Simulation summary

Calculations on an ordered alloy with iron at a site fraction x = 1/16 on the molybdenum sublattice of Mo (Im-3m) (Mo15Fe cell in Pm-3m, no net charge, uniaxial-stress tension in [100], other stress components zero) with r²SCAN yield a true tensile stress (at 1% tensile strain) of 3.67 GPa, a true tensile stress (at 2.5% tensile strain) of 8.72 GPa, a true tensile stress (at 5% tensile strain) of 16.1 GPa, a true tensile stress (at 7.5% tensile strain) of 22.0 GPa, a true tensile stress (at 10% tensile strain) of 26.3 GPa and a true tensile stress (at 11.2% tensile strain) of 27.4 GPa.
Calculations on BN (P63mc) (wurtzite phase, under uniaxial tensile stress in the [0001] direction) with RPBE yield a true tensile stress (at 12.5% tensile strain) of 16.8 GPa.
Calculations on Al3Sc (Pm-3m) (L1_2 structure, uniaxial tension along [210], all other stress components relaxed) with r²SCAN yield a true tensile stress (at 1% tensile strain) of 1.90 GPa, a true tensile stress (at 2.5% tensile strain) of 4.44 GPa, a true tensile stress (at 5% tensile strain) of 7.70 GPa, a true tensile stress (at 7.5% tensile strain) of 9.28 GPa, a true tensile stress (at 10% tensile strain) of 10.5 GPa and a true tensile stress (at 12.5% tensile strain) of 11.5 GPa.
With r²SCAN, we obtain for AlP (F-43m) (under uniaxial tension along [111], all other stress components relaxed) a true tensile stress (at 15% tensile strain) of 18.0 GPa, a true tensile stress (at 17.5% tensile strain) of 18.3 GPa and a true tensile stress (at 20% tensile strain) of 17.7 GPa.
With PBEsol, we obtain for CdTe (F-43m) (under uniaxial tension along [221], all other stress components relaxed) a true tensile stress (at 15% tensile strain) of 5.47 GPa, a true tensile stress (at 17.5% tensile strain) of 5.76 GPa, a true tensile stress (at 19% tensile strain) of 5.77 GPa, a true tensile stress (at 20% tensile strain) of 5.83 GPa, a true tensile stress (at 21.2% tensile strain) of 5.73 GPa and a true tensile stress (at 22.5% tensile strain) of 5.39 GPa.
Calculations on ZrN (Fm-3m) (uniaxial deformation normal to the (100) planes, Poisson effect suppressed) with PBEsol yield a true tensile stress (at 1.2% tensile strain) of 6.38 GPa, a true tensile stress (at 3% tensile strain) of 14.4 GPa, a true tensile stress (at 6% tensile strain) of 24.5 GPa and a true tensile stress (at 9% tensile strain) of 30.9 GPa.
Calculations on MoS2 (P63/mmc) (2H polytype, [10-10] uniaxial tension, all other stress components zero) with r2SCAN+rVV10 yield a true tensile stress (at 1% tensile strain) of 2.09 GPa, a true tensile stress (at 2.5% tensile strain) of 5.03 GPa, a true tensile stress (at 5% tensile strain) of 9.40 GPa, a true tensile stress (at 7.5% tensile strain) of 13.2 GPa, a true tensile stress (at 10% tensile strain) of 16.4 GPa and a true tensile stress (at 12.5% tensile strain) of 19.1 GPa.
Calculations on GaSb (F-43m) (constant hydrostatic P = −2 GPa, tension ∥ [111], other σij relaxed, σ and ε referenced to the state under P alone) with PBEsol yield a true tensile stress (at 15% tensile strain) of 7.48 GPa, a true tensile stress (at 16.2% tensile strain) of 7.37 GPa and a true tensile stress (at 17.5% tensile strain) of 7.06 GPa.